We ran r²SCAN on HSE06 geometries on antisite B on the N sublattice (B_N) in c-BN (charge +1, spin 1/2, about Cs symmetry, nucleus: B with 4 N at 1.55 to 1.59 Å, 3.85 Å from the atom with the most spin) (remark: the ground state is unsure) and found that its quadrupole coupling eQVzz/h of ¹¹B is 0.53 MHz and its net spin on the atom (in its Voronoi cell) is 0.015 electrons.
When antisite Si on the N sublattice complexed with substitutional B on the Si site (Si_N–B_Si) in β-Si3N4 (space group P6_3/m, No. 176) (charge +1, spin 1/2, on the N site with 3 Si at a mean 1.73 Å, about C1 symmetry, nucleus: B with 3 N at 1.51 to 1.55 Å and 1 Si at 2.17 Å, part of the defect, 2.17 Å from the atom with the most spin) is calculated with r²SCAN on HSE06 geometries, the quadrupole coupling eQVzz/h of ¹¹B is 1.74 MHz and the net spin on the atom (in its Voronoi cell) is 0.139 electrons.
We ran HSE06 on a N substitutional complexed with a B substitutional (N_C–B_C) in C (space group Fd-3m, No. 227) (charge -1, spin 1/2, about Cs symmetry, nucleus: B with 1 N at 1.52 Å and 3 C at 1.57 to 1.59 Å, part of the defect, 2.73 Å from the atom with the most spin) and found that its quadrupole coupling eQVzz/h of ¹¹B is 1.07 MHz, its field-gradient asymmetry η is 0.13, its net spin on the atom (in its Voronoi cell) is -0.001 electrons, its net s spin on the atom (in its PAW sphere) is -0.001 electrons and its net p spin on the atom (in its PAW sphere) is -0.004 electrons.